Calculated properties

| Crystal | Symmetry | Functional | Remark | Formation energy per atom [eV/atom] |
|---|---|---|---|---|
| YInN₂ | R-3m | GGA-PBEsol | doubtful: it includes the strain energy of another functional's geometry | -0.87 |